Ir₃Si (#140); DFT-r2SCAN; bulk elastic modulus 321 GPa
Tc₂NiO₈ (#147); DFT-r2SCAN (remark: the magnetic order is undecided); magnetic moment per atom 0.18 Bohr magnetons per atom
cubic MgPb₂TeO₆; r2SCANh; calculated Eg^dir 4.27 eV; density ρ 8.72 g/cm³; decomposition energy (negative if stable) 8 meV atom⁻¹
Sc7Tl3 (Immm); DFT-r2SCAN (remark: the magnetic order is undecided); magnetic moment per atom 0.39 Bohr magnetons per atom